{"compound": "a-Sc₂O₃", "system": "one Ne atom, at the limiting aperture of a single model cell, centered 2.14 Å from the closest atom of the undeformed glass, with a nearest contact of 2.31 Å from diffusant Ne to network Sc", "method": "rev-vdW-DF2 on r2SCAN+rVV10 geometries", "remark": "not checked against measurements; a learned potential made the glass; bonds of the glass change; the gas only turns or shifts at the saddle", "activation energy of permeability (peak of the lowest-barrier path across the glass, gas-phase reference) [eV]": 2.76, "Ea for diffusion (highest transition state on the easiest route through the glass vs. the most stable site) [eV]": 1.48}
{"compound": "borosilicate glass with four B to 15 Si (modelled as Si30B8O72)", "system": "one H2O molecule, at one cell's bottleneck, in a ring of 8 Si, 2 B and 10 O atoms, centred 2.24 Å from the nearest atom of the undisturbed glass, closest contact H to O 2.07 Å", "method": "PBE0-D3(BJ) on r2SCAN+rVV10 geometries", "remark": "not checked against measurements; the glass is a bond-switching model", "activation energy of permeability (peak of the lowest-barrier path across the glass, gas-phase reference) [eV]": -0.07, "Ea for diffusion (highest transition state on the easiest route through the glass vs. the most stable site) [eV]": 0.43}
{"compound": "a-SnO₂", "system": "one triplet O2 molecule, at the limiting aperture of a single model cell, centered 1.37 Å from the closest atom of the undeformed glass, with a nearest contact of 2.18 Å from diffusant O to network Sn", "method": "r2SCAN on r2SCAN+rVV10 geometries", "remark": "not checked against measurements; a learned potential made the glass; bonds of the glass change; the search can miss sites where the gas takes an electron or reacts; what the saddle joins is unconfirmed; the barrier is only a lower bound for its path; the gas is partly an ion, which semilocal DFT favours; some of the gas's spin passes to the glass; a lower path may be missing", "activation energy of permeability (peak of the lowest-barrier path across the glass, gas-phase reference) [eV]": 4.91, "Ea for diffusion (highest transition state on the easiest route through the glass vs. the most stable site) [eV]": 2.91}